Computed values

Calculations on oxygen vacancy (V_O) in amorphous indium gallium zinc oxide with In:Ga:Zn = 2:1:1 (171-atom sample no. 2) with r²SCAN (remark: a learned potential made the glass; not checked against measurements; the RPA puts such levels lower in energy) yield an E_C − ε(+2/0) with each charge state at its lowest-energy site of -0.64 eV. With HSE06 (relaxed in HSE06), we obtain for H_i defect in amorphous In-Si oxide, cation ratio In:Si = 14:1 (152-atom sample no. 2) (remark: a learned potential made the glass; not checked against measurements; the RPA puts such levels lower in energy) an E_c − E(+1/-1) between the ground-state sites of the two charge states (q = -1: hydride only) of -1.28 eV and an E_C − ε(+1/-1) with each charge state at its lowest-energy site of -0.79 eV. Calculations on F on O's site in amorphous Ga-Zn oxide (Ga:Zn = 1:1) (at an O site originally bonded to Ga at 1.84 Å, Ga at 1.89 Å, Zn at 1.91 Å) with HSE (remark: a learned potential made the glass; not checked against measurements; one site in one model; one of its charges may have a lower form; includes a lasting rearrangement of the glass) yield a charge-state transition level (1+/1-) under the CBM of -0.13 eV. Calculations on N on O's site in amorphous Ga-Zn oxide (Ga:Zn = 1:2) (at an O site originally bonded to Ga at 1.77 Å, Zn at 1.90 Å, Zn at 1.96 Å) with HISS (remark: a learned potential made the glass; not checked against measurements, and a related check on crystals missed; a single hole may be bound too weakly; one site in one model) yield a charge-state transition level (1+/0) under the CBM of 1.46 eV, a charge-state transition level (0/1-) under the CBM of 0.94 eV, a charge-state transition level (1+/0) referenced to the VBM of 2.20 eV and a charge-state transition level (0/1-) referenced to the VBM of 2.72 eV. Calculations on a hydrogen atom occupying an oxygen lattice site (H_O) in B-niobium pentoxide (on the 8f site with 2 Nb neighbours at a mean 1.94 Å) with DD-RSH-CAM (remark: this method missed its lab check) yield a charge-state transition level (1+/0) under the CBM of 0.71 eV. Calculations on the F dopant at the O site of amorphous Ga-Zn-O with cation ratio Ga:Zn = 1:5 (at an O site originally bonded to Ga at 1.80 Å, Ga at 1.82 Å, Zn at 1.96 Å) with HISS (remark: a learned potential made the glass; not checked against measurements; one site in one model; one of its charges may have a lower form; the ion has left its site, so it's more like an interstitial near a neutral vacancy; includes a lasting rearrangement of the glass) yield a charge-state transition level (1+/1-) under the CBM of -0.28 eV. With r2SCAN+rVV10+SOC, we obtain for Sn on B's site beside O on N's site in free-standing monolayer h-BN (remark: the conduction band edge is a weakly bound state; such values missed their lab check) a charge-state transition level (1+/0) under the CBM of 5.71 eV and a charge-state transition level (0/1-) under the CBM of 0.65 eV. With HISS, we obtain for O_i defect in amorphous In-Ga oxide, cation ratio In:Ga = 1:1 (at a site where it rests at charge 0 as a peroxide ion, with O bonded to Ga at 1.90 Å, In at 2.18 Å, In at 2.53 Å, and O bonded to In at 2.13 Å, In at 2.43 Å) (remark: a learned potential made the glass; not checked against measurements, and a related check on crystals missed; a single hole may be bound too weakly; one site in one model; a lower form of another sort isn't counted) a charge-state transition level (0/1-) under the CBM of 0.82 eV, a charge-state transition level (1-/2-) under the CBM of 2.12 eV, a charge-state transition level (0/1-) referenced to the VBM of 2.75 eV and a charge-state transition level (1-/2-) referenced to the VBM of 1.44 eV.